compound; space group; theory; result
orthorhombic RbNa2BaH5; Amm2; r²SCAN; energy relative to the most stable decomposition products 35 meV/atom
monoclinic TlBaOBr; C2/m; rev-vdW-DF2; energy relative to the most stable decomposition products 36 meV/atom
monoclinic Na4BaO3; C2/m; r²SCAN; energy relative to the most stable decomposition products 50 meV/atom
monoclinic K4Zr6SbTe11; Pm; r²SCAN; "energy relative to the most stable decomposition products 20 meV/atom; N(E_F) 0.38 per eV per atom"
tetragonal Ir3Zn; I4/mmm; r²SCAN; "energy relative to the most stable decomposition products 41 meV/atom; N(E_F) 0.50 per eV per atom"
monoclinic TlSbF8; P2_1; r2SCAN+rVV10; energy relative to the most stable decomposition products 35 meV/atom
tetragonal potassium yttrium tetrafluoride; P4/mmm; r²SCAN; energy relative to the most stable decomposition products 23 meV/atom
tetragonal Ra2LaTaO6; I4/m; r²SCAN; energy relative to the most stable decomposition products -46 meV/atom
hexagonal SrLaAl4; P6/mmm; r²SCAN; energy relative to the most stable decomposition products 22 meV/atom
tetragonal BaPtAl; P4/nmm; r2SCAN+rVV10; energy relative to the most stable decomposition products -6 meV/atom
BaCaO2; P63mc; r²SCAN; energy relative to the most stable decomposition products 183 meV/atom
rhombohedral Sr3YCoO6; R-3c; r²SCAN; energy relative to the most stable decomposition products -25 meV/atom
TiGeTe; P4/nmm; r²SCAN; "energy relative to the most stable decomposition products 14 meV/atom; N(E_F) 0.30 per eV per atom"
hexagonal PbAs2O6; P6_3/mcm; r²SCAN; energy relative to the most stable decomposition products -67 meV/atom
cubic copper(II) selenide; F-43m; r²SCAN; "energy relative to the most stable decomposition products 15 meV/atom; N(E_F) 0.81 per eV per atom"
KAgPtCl6; R3; r2SCAN+rVV10; energy relative to the most stable decomposition products 35 meV/atom